At the DFT-r2SCAN level, LaYCo2Sn2C [Cm] shows an absorption of a small sphere in water (400 to 700 nm) of 16 μm²/μm³ and an absorption of a small sphere in water (700 to 1350 nm) of 5.8 μm²/μm³.
At the DFT-r2SCAN level, Hf₂Au₂In [P4₂/mnm] shows an absorption of a small sphere in water (400 to 700 nm) of 14 μm²/μm³ and an absorption of a small sphere in water (700 to 1350 nm) of 3.6 μm²/μm³.
At the DFT-r2SCAN level, Mn₅Co₄Ru [P4/mmm] shows an absorption of a small sphere in water (400 to 700 nm) of 9.9 μm²/μm³ and an absorption of a small sphere in water (700 to 1350 nm) of 6.3 μm²/μm³.
According to DFT-r2SCAN, Sr6Rh2Pt [P-31m] has an absorption of a small sphere in water (400 to 700 nm) of 32 μm²/μm³ and an absorption of a small sphere in water (700 to 1350 nm) of 8.4 μm²/μm³.
According to r2SCAN+rVV10, NaEu₂Se₃ [Immm] has an absorption of a small sphere in water (400 to 700 nm) of 4.0 μm²/μm³ and an absorption of a small sphere in water (700 to 1350 nm) of 1.5 μm²/μm³.
At the DFT-r2SCAN level, Sc₅ZrPt₆ [Immm] shows an absorption of a small sphere in water (400 to 700 nm) of 30 μm²/μm³ and an absorption of a small sphere in water (700 to 1350 nm) of 5.7 μm²/μm³.
At the DFT-r2SCAN level, Hf3ZrAl8 [P3m1] shows an absorption of a small sphere in water (400 to 700 nm) of 11 μm²/μm³ and an absorption of a small sphere in water (700 to 1350 nm) of 3.9 μm²/μm³.
According to r2SCAN+rVV10, La6P5F [C2/m] has an absorption of a small sphere in water (400 to 700 nm) of 9.8 μm²/μm³ and an absorption of a small sphere in water (700 to 1350 nm) of 14 μm²/μm³.
According to r2SCAN+rVV10, Zr₃Te₄S₂ [P3m1] has an absorption of a small sphere in water (400 to 700 nm) of 17 μm²/μm³ and an absorption of a small sphere in water (700 to 1350 nm) of 3.9 μm²/μm³.
At the DFT-r2SCAN level, YRh₃Zn₂ [P6/mmm] shows an absorption of a small sphere in water (400 to 700 nm) of 20 μm²/μm³ and an absorption of a small sphere in water (700 to 1350 nm) of 3.4 μm²/μm³.
At the DFT-r2SCAN level, ScMg4Cu5 [P4/mmm] shows an absorption of a small sphere in water (400 to 700 nm) of 21 μm²/μm³ and an absorption of a small sphere in water (700 to 1350 nm) of 3.2 μm²/μm³.
According to r2SCAN+rVV10, Sn₃SbTe₂ [Immm] has an absorption of a small sphere in water (400 to 700 nm) of 7.9 μm²/μm³ and an absorption of a small sphere in water (700 to 1350 nm) of 2.2 μm²/μm³.
According to DFT-r2SCAN, Ca₂Ni₃AuGe₄ [P-4m2] has an absorption of a small sphere in water (400 to 700 nm) of 28 μm²/μm³ and an absorption of a small sphere in water (700 to 1350 nm) of 5.3 μm²/μm³.
According to DFT-r2SCAN, Zr5CuSn3 [P63/mcm] has an absorption of a small sphere in water (400 to 700 nm) of 14 μm²/μm³ and an absorption of a small sphere in water (700 to 1350 nm) of 6.2 μm²/μm³.
According to DFT-r2SCAN, CeCoGe [P4/nmm] has an absorption of a small sphere in water (400 to 700 nm) of 17 μm²/μm³ and an absorption of a small sphere in water (700 to 1350 nm) of 5.2 μm²/μm³.
At the DFT-r2SCAN level, MgNi3In2 [Cmmm] shows an absorption of a small sphere in water (400 to 700 nm) of 20 μm²/μm³ and an absorption of a small sphere in water (700 to 1350 nm) of 8.5 μm²/μm³.